First-principles data

Crystal	System	Method	Remark	Mean energy of segregation per antisite defect from a substitutional lattice site in bulk MoSi₂ (negative if exothermic) [eV]
Mo substituting for Si at the asymmetric 60° grain boundary (-9 3 4)/(-5 -1 20) in C11b MoSi2	lowest arrangement found, 6.63 antisite atoms per nm²	RPBE	not checked against measurements; a lower structure may exist	-3.16